Calculated properties

At the binary-encounter-Bethe (BEB) theory on Hartree-Fock orbitals with an ωB97M-V threshold level, gaseous MgCl(NHMe) (name: chloro(methylamido)magnesium) (remark: not checked against measurements) shows a Maxwellian electron-impact ionization rate coefficient at Te = 2 eV of 4.4e-16 m³/s, a Maxwellian electron-impact ionization rate coefficient at Te = 3 eV of 3.1e-15 m³/s, a Maxwellian electron-impact ionization rate coefficient at Te = 5 eV of 1.8e-14 m³/s and a Maxwellian electron-impact ionization rate coefficient at Te = 10 eV of 8.6e-14 m³/s.
At the binary-encounter-Bethe (BEB) theory on Hartree-Fock orbitals with an ωB97M-V threshold level, gaseous ZnHBr (name: bromohydridozinc) (remark: not checked against measurements) shows a Maxwellian electron-impact ionization rate coefficient at Te = 2 eV of 2.5e-16 m³/s, a Maxwellian electron-impact ionization rate coefficient at Te = 3 eV of 2.1e-15 m³/s, a Maxwellian electron-impact ionization rate coefficient at Te = 5 eV of 1.3e-14 m³/s and a Maxwellian electron-impact ionization rate coefficient at Te = 10 eV of 6e-14 m³/s.
According to binary-encounter-Bethe (BEB) theory on Hartree-Fock orbitals with an ωB97M-V threshold, gaseous Ge(SMe)4 (name: tetrakis(methanethiolato)germane) (remark: not checked against measurements) has a Maxwellian electron-impact ionization rate coefficient at Te = 2 eV of 1.1e-15 m³/s, a Maxwellian electron-impact ionization rate coefficient at Te = 3 eV of 7.8e-15 m³/s, a Maxwellian electron-impact ionization rate coefficient at Te = 5 eV of 4.6e-14 m³/s and a Maxwellian electron-impact ionization rate coefficient at Te = 10 eV of 2.2e-13 m³/s.
At the binary-encounter-Bethe (BEB) theory on Hartree-Fock orbitals with an ωB97M-V threshold level, gaseous Ta(NEt)F3 (name: (ethylimido)trifluorotantalum) (remark: not checked against measurements; Hartree-Fock's electronic state may differ from DFT's) shows a Maxwellian electron-impact ionization rate coefficient at Te = 2 eV of 2.3e-16 m³/s, a Maxwellian electron-impact ionization rate coefficient at Te = 3 eV of 1.9e-15 m³/s, a Maxwellian electron-impact ionization rate coefficient at Te = 5 eV of 1.3e-14 m³/s and a Maxwellian electron-impact ionization rate coefficient at Te = 10 eV of 7.5e-14 m³/s.
According to binary-encounter-Bethe (BEB) theory on Hartree-Fock orbitals with an ωB97M-V threshold, gaseous BCl2(NMe3) (name: dichloro(trimethylamine)boron) (remark: not checked against measurements) has a Maxwellian electron-impact ionization rate coefficient at Te = 2 eV of 1.1e-15 m³/s, a Maxwellian electron-impact ionization rate coefficient at Te = 3 eV of 5.6e-15 m³/s, a Maxwellian electron-impact ionization rate coefficient at Te = 5 eV of 2.8e-14 m³/s and a Maxwellian electron-impact ionization rate coefficient at Te = 10 eV of 1.3e-13 m³/s.
According to binary-encounter-Bethe (BEB) theory on Hartree-Fock orbitals with an ωB97M-V threshold, gaseous NClBr2 (name: dibromochloroamine) (remark: not checked against measurements) has a Maxwellian electron-impact ionization rate coefficient at Te = 2 eV of 3e-16 m³/s, a Maxwellian electron-impact ionization rate coefficient at Te = 3 eV of 2.6e-15 m³/s, a Maxwellian electron-impact ionization rate coefficient at Te = 5 eV of 1.7e-14 m³/s and a Maxwellian electron-impact ionization rate coefficient at Te = 10 eV of 8.9e-14 m³/s.
According to binary-encounter-Bethe (BEB) theory on Hartree-Fock orbitals with an ωB97M-V threshold, gaseous SiCl(OH)2 (name: chlorodihydroxosilicon) (remark: not checked against measurements) has a Maxwellian electron-impact ionization rate coefficient at Te = 2 eV of 2.3e-16 m³/s, a Maxwellian electron-impact ionization rate coefficient at Te = 3 eV of 1.7e-15 m³/s, a Maxwellian electron-impact ionization rate coefficient at Te = 5 eV of 1.1e-14 m³/s and a Maxwellian electron-impact ionization rate coefficient at Te = 10 eV of 5.7e-14 m³/s.
According to binary-encounter-Bethe (BEB) theory on Hartree-Fock orbitals with an ωB97M-V threshold, gaseous RhI (name: rhodium monoiodide) (remark: not checked against measurements; its ionization threshold is unsure; Hartree-Fock's electronic state may differ from DFT's) has a Maxwellian electron-impact ionization rate coefficient at Te = 2 eV of 1.2e-15 m³/s, a Maxwellian electron-impact ionization rate coefficient at Te = 3 eV of 6.8e-15 m³/s, a Maxwellian electron-impact ionization rate coefficient at Te = 5 eV of 3.1e-14 m³/s and a Maxwellian electron-impact ionization rate coefficient at Te = 10 eV of 1.2e-13 m³/s.
At the binary-encounter-Bethe (BEB) theory on Hartree-Fock orbitals with an ωB97M-V threshold level, gaseous GaHCl2 (name: dichlorohydridogallium) (remark: not checked against measurements) shows a Maxwellian electron-impact ionization rate coefficient at Te = 2 eV of 1.5e-16 m³/s, a Maxwellian electron-impact ionization rate coefficient at Te = 3 eV of 1.6e-15 m³/s, a Maxwellian electron-impact ionization rate coefficient at Te = 5 eV of 1.2e-14 m³/s and a Maxwellian electron-impact ionization rate coefficient at Te = 10 eV of 6.5e-14 m³/s.
According to binary-encounter-Bethe (BEB) theory on Hartree-Fock orbitals with an ωB97M-V threshold, gaseous TaMeCl4 (name: tetrachloro(methyl)tantalum) (remark: not checked against measurements; Hartree-Fock's electronic state may differ from DFT's) has a Maxwellian electron-impact ionization rate coefficient at Te = 2 eV of 2.3e-16 m³/s, a Maxwellian electron-impact ionization rate coefficient at Te = 3 eV of 2.5e-15 m³/s, a Maxwellian electron-impact ionization rate coefficient at Te = 5 eV of 2e-14 m³/s and a Maxwellian electron-impact ionization rate coefficient at Te = 10 eV of 1.2e-13 m³/s.
At the binary-encounter-Bethe (BEB) theory on Hartree-Fock orbitals with an ωB97M-V threshold level, gaseous Sb2 (name: diantimony) (remark: not checked against measurements) shows a Maxwellian electron-impact ionization rate coefficient at Te = 2 eV of 1.6e-15 m³/s, a Maxwellian electron-impact ionization rate coefficient at Te = 3 eV of 8.6e-15 m³/s, a Maxwellian electron-impact ionization rate coefficient at Te = 5 eV of 3.7e-14 m³/s and a Maxwellian electron-impact ionization rate coefficient at Te = 10 eV of 1.3e-13 m³/s.
At the binary-encounter-Bethe (BEB) theory on Hartree-Fock orbitals with an ωB97M-V threshold level, gaseous AcOEt (name: ethyl acetate) (remark: not checked against measurements) shows a Maxwellian electron-impact ionization rate coefficient at Te = 2 eV of 1.2e-16 m³/s, a Maxwellian electron-impact ionization rate coefficient at Te = 3 eV of 1.2e-15 m³/s, a Maxwellian electron-impact ionization rate coefficient at Te = 5 eV of 1e-14 m³/s and a Maxwellian electron-impact ionization rate coefficient at Te = 10 eV of 6.6e-14 m³/s.